Crystal, System, Theory, Remark, Stable charge across the gap of amorphous Al2O3 [e]
an O vacancy with added F near the interface of amorphous Al2O3 on amorphous SiO2, 1.2 Å into the amorphous Al2O3 from interface 1, HISS, one site in one model; shallow levels aren't counted, 1